HSE06 on r²SCAN geometries predicts that a Ga atom (bonded to 4 O; 3.08 Å from the defect) at interstitial H (charge +1; as a hydroxyl; nearest metals Zn at 2.3 Å, In at 2.5 Å, Zn at 2.8 Å, In at 2.9 Å and Zn at 3.1 Å) in amorphous InGaZnO4 quenched at 270 K/ps (remark: such values missed their lab check; a learned potential made the glass) has a ⁷¹Ga NMR quadrupolar coupling parameter C_Q of 14.4 MHz.
LAK on r²SCAN geometries predicts that a Ga atom (bonded to 4 O; 3.93 Å from the defect) at an O vacancy (charge 0; the missing O was bonded to 2 Ga; nearest metals Ga at 1.3 Å, Ga at 1.6 Å, Ga at 3.0 Å, Ga at 3.5 Å and Ga at 3.7 Å) in amorphous Ga2O3 (remark: such values missed their lab check; a learned potential made the glass; includes a lasting rearrangement of the glass) has a ⁷¹Ga NMR quadrupolar coupling parameter C_Q of -19.3 MHz.